According to HSE06 on r2SCAN geometries, a Ga atom (bonded to 6 O; 3.41 Å from the defect) at an O vacancy holding two H (charge 0; as two H on metals; the missing O was bonded to 3 Ga; nearest metals Ga at 1.7 Å, Ga at 1.9 Å, Ga at 2.3 Å, Ga at 3.3 Å and Ga at 3.4 Å) in amorphous Ga-Zn-O with Ga:Zn = 5:1 (remark: such values missed their lab check; a learned potential made the glass) has a C_Q(⁷¹Ga) of 27.1 MHz.